crystal; space group; case; functional; remark; result
BP; #216; under (111)[-1-12] shear, all other stress components relaxed; r²SCAN; -; "strain energy (at 1.4% shear strain) 1.1 meV/atom; strain energy (at 3.5% shear strain) 7.2 meV/atom; strain energy (at 7% shear strain) 29.5 meV/atom; strain energy (at 10.5% shear strain) 67.4 meV/atom; strain energy (at 14% shear strain) 121.4 meV/atom; strain energy (at 17.5% shear strain) 191.2 meV/atom"
hydroxylated m-HfO2(-111) with 2.3 terminal and 2.3 bridging OH per nm²; -; "reaction O-TaCl4* + H2O → O-TaCl3(OH)* + HCl (co-reactant's ligand exchange; following O-H* + TaCl5 → O-TaCl4* + HCl; the grafted Ta is bonded to two O of the surface), in-plane supercell area of 1.31 nm²"; HSE06-D3(BJ)//r²SCAN+rVV10; "not checked against measurements; includes a rearrangement of the surface; the reference surface relaxed to a lower form; the surface rearranged as it relaxed"; adsorption energy before reaction (negative if bound) -1.46 eV
diamond cubic Si; Fd-3m; In on Si's site next to Pt on Si's site, in its lowest form at each charge; HSE06; the spin is unsure; "transition level above valence band (0/-1) 0.70 eV; pressure coefficient of the transition level's height above the valence band (0/-1) -7 meV/GPa; pressure coefficient of the transition level's depth below the conduction band (0/-1) -11 meV/GPa"
CoCl2 adsorbed on the (100) face of CoSi terminated by both cobalt and silicon and already bearing 13.7 silicon adatoms per square nanometer; -; in-plane cell area 1.17 nm²; r²SCAN+rVV10//rev-vdW-DF2; "the same calculation in rev-vdW-DF2 missed its lab check on clean surfaces; it may split as it lands; the slab's lower magnetic state isn't used"; "adsorption energy (negative if bound) -3.19 eV; change in adsorption energy from the clean surface (positive if weaker) 0.25 eV"
initially bare α-quartz SiO2(0001), closed by siloxane bridges, after replacing 0.7 O per nm² by S; -; 1.44 nm² cell; rev-vdW-DF2//r²SCAN+rVV10; -; shift of the vacuum level from the unmodified surface (against the potential deep in the slab) -0.03 eV
HCl adspecies on the Al termination of Ni2Al3(10-11); -; -; detailed balance with unit sticking on optB88-vdW//rev-vdW-DF2; "the same calculation in rev-vdW-DF2 missed its lab check on binding energies; some starts fell apart, so it may be short-lived"; "log10 of the desorption rate constant in s⁻¹ (200 °C) 11.0; log10 of the desorption rate constant in s⁻¹ (300 °C) 11.5; log10 of the desorption rate constant in s⁻¹ (400 °C) 11.7"
amorphous GaZnO_x (Ga/Zn = 1/1); -; O atom (bonded to 2 Ga and 1 Zn at 1.82 to 1.92 Å), defect-free, melt-quenched sample 3; HSE06 on r²SCAN geometries; "such values missed their lab check; a learned potential made the glass"; quadrupole coupling C_Q of ¹⁷O 5.74 MHz
amorphous In-Ga-Zn oxide (In:Ga:Zn = 5:1:6); -; "Zn atom (bonded to 3 O and 1 H; to 4 O without the defect; 1.75 Å from the defect) at an O vacancy holding one H (charge +1; as H on metal; the missing O was bonded to 4 Zn; nearest metals Zn at 1.9 Å, Zn at 1.9 Å, Zn at 1.9 Å, Zn at 2.2 Å and Ga at 3.4 Å)"; r²SCAN; "not checked against measurements; a learned potential made the glass; without the cell's charged background, about 0.2 eV higher per unit of positive charge; with the core hole its sign may differ"; "initial-state Zn 1s binding-energy shift (relative to its element's mean in the defect-free film) 0.88 eV; initial-state Zn 1s binding-energy shift (relative to the same atom without the defect) 0.82 eV"